amorphous indium gallium zinc oxide with an atomic ratio of In:Ga:Zn = 1:1:4, Zn atom (bonded to 4 O; 3.14 Å from the defect) at an O vacancy (charge +2; the missing O was bonded to 1 In, 1 Ga and 2 Zn; nearest metals Zn at 1.7 Å, Zn at 2.1 Å, Ga at 2.3 Å, In at 2.7 Å and Zn at 3.1 Å)
functional: HSE06 on r²SCAN geometries
remark: such values missed their lab check; a learned potential made the glass
⁶⁷Zn quadrupolar coupling constant C_Q: -21.0 MHz

hafnium zirconate [Pc], gold-on-hafnium substitution, polar orthorhombic phase, Hf and Zr in alternate (001) planes, charge +1, atom: O with 1 Hf at 2.02 Å and 2 Zr at 2.02 to 2.14 Å, 2.9 Å from the defect
functional: r²SCAN ΔSCF
remark: such values missed their lab check
O 1s BE shift referenced to the same crystallographic site in the pristine host: -0.46 eV
O 1s core-level shift with respect to the site-averaged pristine bulk value: -0.24 eV
O 1s initial-state CLS vs. the equivalent site in defect-free bulk: -0.45 eV
final-state contribution to the O 1s core-level shift relative to the same site in the perfect crystal: -0.01 eV

ion-pair production in the gas phase (e + SiH₂BrI → SiHBrI⁺ + H⁻ + e)
functional: CCSD(T)//ωB97X-D3(BJ)
remark: not checked against measurements
thermochemical threshold at 0 K: 10.50 eV

amorphous SiO2 with 4.1 OH per nm², reaction O-H* + Ru(EtCp)2 → O-Ru(EtCp)* + EtCpH (Ru(EtCp)2 = bis(ethylcyclopentadienyl)ruthenium) at a full inhibitor layer of acetic acid (bound by AcOH + OH* → C2H3O2* + H2O; 3.4 per nm²), 1.45 nm² cell, gas at 10 Pa
functional: transition-state theory on rev-vdW-DF2//r²SCAN+rVV10
remark: not checked against measurements; one patch of a glass that a learned potential made; the slab has a lower form; with estimated vibrations
log10(r_net / s⁻¹) per site at 150 °C, competing reactions neglected: -28.6
log10(r_net / s⁻¹) per site at 250 °C, competing reactions neglected: -23.8
log10(r_net / s⁻¹) per site at 350 °C, competing reactions neglected: -20.5